[RPBE ΔSCF on r2SCAN+rVV10 geometries] Ru(0001) (clean surface), Cl atom (bonded to 3 Ru of the surface) of reacted Si(nPr)Cl3 (split into C3H7Cl2Si (on Ru) and Cl (on Ru)), coverage 0.99 × 10¹⁴ cm⁻² (remark: its lab check passed, but had no case like this; other products may be lower): binding energy of the Cl 2p3/2 photoemission line (zero at the Fermi level, calibrated using one measured line) = 198.96 eV
[PBEsol ΔSCF on r2SCAN+rVV10 geometries] (101)-oriented α-cristobalite SiO2 with surface concentrations of 2.4 × 10¹⁴ OSi(CH3)3/cm² and 2.4 × 10¹⁴ OH/cm², Cl atom (bonded to Ta; Cl-Ta 2.32 Å; one of 4 alike) of intact adsorbed TaCl5, coverage 0.61 × 10¹⁴ cm⁻² (remark: its lab check passed, but had no case like this; one of several forms of this termination): Cl 2p3/2 binding energy (referenced to the vacuum level of the adsorbate-free surface, calibrated to one measured line) = 203.89 eV
[HSE06 ΔSCF on r2SCAN+rVV10 geometries] bare monoclinic HfO2(-111), Cl atom (in Cl4Si2; bonded to Si; one of 2 alike) of reacted Si2Cl6 (split into Cl4Si2 (on Hf and O) and 2 × Cl (on Hf)), coverage 0.76 per nm² (remark: its lab check passed, but had no case like this; other products may be lower): Cl 2p3/2 binding energy (referenced to the vacuum level of the adsorbate-free surface, calibrated to one measured line) = 205.59 eV
[HSE06 ΔSCF on r2SCAN+rVV10 geometries] clean (0001) face of Al2O3 in the alpha phase, Cl atom (bonded to Al of the surface) of reacted SiCl4 (split into Cl3Si (on Al and O) and Cl (on Al)), coverage 0.73 × 10¹⁴ cm⁻² (remark: its lab check passed, but had no case like this; other products may be lower): Cl 2p3/2 binding energy (referenced to the vacuum level of the adsorbate-free surface, calibrated to one measured line) = 202.82 eV